Simulation summary

hybrid DFT (HSE06) predicts that ordered MgS₀.₂₅Te₀.₇₅ (Pmn2₁) has a length of lattice vector a of 8.871 Å, a b-axis length of 7.677 Å and a lattice parameter c of 7.186 Å.